At the PET-OMAD-S+D3(BJ) (machine-learned potential) level, FeOCl-type hafnium chloronitride shows an atomic volume of 18.1 Å³ per atom.
According to hybrid DFT (HSE06), Sr3VPO8 (R3m) (at 2.5 GPa) has an atomic volume of 13.2 Å³ per atom.